(010) monoclinic Sc3AsSe2 surface (space group C2/m), 5.7-Å-thick slab by r2SCAN meta-GGA => work function Φ 3.47 eV
Ti2WMn3 (space group P4/mmm), Fe substituting for Mn (8-fold site), 16.7% Fe by DFT (PBEsol) (remark: doubtful: the average over energy may be far from the value at the Fermi level itself, and can even change the other way) => N(E) within ~0.4 eV of E_F 0.614 states/eV per atom
(100) orthorhombic NbW4Mo surface (space group Cmm2), 9.5-Å-thick slab by EV93 => work function Φ 3.56 eV
monoclinic V2O5 (space group Cc), neutral oxygen vacancy (site 4 of 5), cell size N_atoms = 28 by r2SCAN meta-GGA => mean radial shift ⟨Δr⟩ of the defect's first neighbours (negative if inward) -0.049 angstrom, largest displacement of a host atom 0.940 angstrom
(100) tetragonal BaRhGe3 surface (space group I4mm), 4.5-Å-thick slab by r2SCAN+D3(BJ)-ATM => N(E) within ~0.2 eV of E_F 0.650 states/eV per atom
Sc2CS (space group R-3m) by r2SCAN meta-GGA => a 3.459 angstrom, lattice parameter c 17.76 angstrom
(100) tetragonal Ti2CuH2 surface (space group I4/mmm), 4.7-Å-thick slab by r2SCAN meta-GGA => N(E) within ~0.2 eV of E_F 0.768 states/eV per atom
Ti4AuZnC2 (space group P-6m2), B substituting for C, 1 in 8 by MACE-MPA-0 (machine-learned potential) => substitutional energy 1.35 eV
Cd2Zn2S3Se (space group P2), Sb substituting for Se, 1 in 4 by RS-DDH (remark: doubtful) => calculated maximum gap around the Fermi energy 0.871 eV
tetragonal SrSc2In3 (space group P4/mmm) by r2SCAN meta-GGA => ΔH_f -0.52 eV per atom
monoclinic NbMoGe4 (space group C2/m), substitutional vanadium on the molybdenum site, 1 in every 6 substituted by HSE06 hybrid DFT => substitutional energy 0.10 eV
ordered InTe0.5S0.5, substitutional fluorine on the sulfur site in a sheet, 1 in every 9 substituted by r2SCAN meta-GGA (remark: doubtful) => total magnetic moment per cell 0.500 μ_B, maximum atom-resolved spin moment 0.025 μ_B
Sr2IrO3, (100) film, about 7 Å thick (on the ordered crystal's own axes), with Cu for the outermost Ir by HSE06 hybrid DFT => N(E) within ~0.2 eV of E_F 0.152 states/eV per atom
BaZnIn3 (space group I4mm) by DFT (PBEsol) => N(E) within ~0.2 eV of E_F 0.357 states/eV per atom
orthorhombic Ba2CuZn (space group Amm2) by HSE12 => calculated band-gap energy 0.00 eV
orthorhombic ordered Sn0.0625Si0.4375Ge0.5 (space group Pmm2), neutral silicon vacancy (site 1 of 5), cell size N_atoms = 32 by r2SCAN meta-GGA => calculated E_gap (HOMO-LUMO) 0.000 eV
(100) monoclinic InGa2P3 surface (space group C2), 17.7-Å-thick slab by HSE06 hybrid DFT => surface energy 0.77 J m⁻²
hexagonal Nb3S4 (space group P63/m), substitutional phosphorus on the sulfur site (6-fold site), 1 in every 16 substituted by PET-OMat-S (machine-learned potential) => substitutional energy 0.39 eV
rhombohedral MgCu5 (space group R32) by r2SCAN+rVV10 => ΔH_f 0.01 eV per atom
monoclinic NbCo2Te3 (space group P21/m), two-dimensional crystal, 2-layer stack by rVV10 => work function Φ 4.58 eV
V3W3Cr2, (010) film, about 8 Å thick ({110} on the underlying tetragonal axes) by DFT (PBEsol) => a 4.216 angstrom, b-axis length 12.04 angstrom, mean distance to the closest neighbouring atom 2.497 angstrom, height difference Δz between the highest and lowest atoms 6.395 angstrom
kesterite Cu2ZnGeS4 (space group I-4), Ir substituting for Ge, 1 in 4 by HLE16 => calculated E_gap (HOMO-LUMO) 0.000 eV
(110) tetragonal Ca2LaCu surface (space group P4mm), 10.2-Å-thick slab by HSE06 hybrid DFT (remark: doubtful: it includes the strain energy of another functional's geometry) => surface energy 0.56 J m⁻²
trigonal ordered BiSeCl0.5I0.5 (space group P3m1), substitutional tellurium on the iodine site, 1 in every 4 substituted by DD-r2SCANH => calculated maximum gap around the Fermi energy 0.857 eV, calculated E_gap (HOMO-LUMO) 0.000 eV, total magnetic moment per cell 1 μ_B, maximum atom-resolved spin moment 0.380 μ_B